First-principles data

Crystal, Space group, System, Functional, Remark, Result
interstitial Ni in borosilicate glass at 4 B : 15 Si, -, "charge state +1, E_F at midgap, averaged over the lowest-energy site of each cell", DD-PBE0 on r2SCAN geometries, not checked against measurements; the glass is a bond-switching model, E_sol (ref. free Ni atom) -2.01 eV
WN, Pm-3m, Re on W's site, RPBE on r2SCAN geometries, not checked against measurements, solution energy of Re relative to bulk Re and bulk W 0.72 eV